DFT results

At the r2SCAN meta-GGA level, MgInAlO4 [Imma] shows an E_f of -2.67 eV/atom.